Calculated properties

- CsScO₂ (P4/nmm): B1WC calculated band gap 4.99 eV
- ScInN₂ (Pmn2₁): TPSSh calculated smallest direct gap 2.164 eV
- NaCaLaBr₆ (P3), -1.5% biaxial strain in the (11-20) plane: r2SCAN+SOC volume 27.9 Å³/atom
- CaPtBi₂ (P-6m2): BEEF-vdW calculated band gap 0.00 eV
- MnOsAl (P4/nmm): PBEsol+DMFT largest lasting moment of a d shell in the paramagnet 0.550 μB, largest instantaneous moment of a d shell 2.042 μB, mass enhancement of the quasiparticles 1.373
- Sc₂InAlN₄ (P4mm): PET-OMAD-S+D3(BJ) (machine-learned potential) formation energy -1.36 eV/atom
- inverse spinel Mg₂SnO₄ (Imma): AM05 mean electronic relative permittivity 3.407, long-wavelength refractive index (mean over directions) 1.846
- GeTiO₄ (Cc): SevenNet-l3i5 (machine-learned potential) formation energy -2.32 eV/atom
- SrCaNBr (P-3m1): SG4 calculated smallest direct gap 2.003 eV
- Mg₂Hg₂SSe₃ (P3m1): PET-OMAD-S (machine-learned potential) (remark: without LO-TO splitting) highest zone-center phonon 338 cm-1
- V₂WSi₂ (P4/mbm): MACE-MPA-0 (machine-learned potential) formation energy -0.44 eV/atom
- V₃Ni₂ (I4/mmm), +2% uniaxial strain along [001]: r2SCAN+rVV10 volume 11.9 Å³/atom
- SnGe₈Si₃ (P3m1): DFT (LDA) formation energy 0.06 eV/atom
- MgZr₃O (Pm-3m): DFT-PBEsol (remark: without LO-TO splitting) highest zone-center phonon 483 cm-1
- Ga₃AlSb₃As (Pm): DFT-HSE06 formation energy -0.29 eV/atom
- wurtzite-derived Zn₃MoN₄, -2% biaxial strain in the (001) plane: DFT-r2SCAN energy relative to the unstrained cell 9.052 meV/atom, mean in-plane stress, positive in tension -6.106 GPa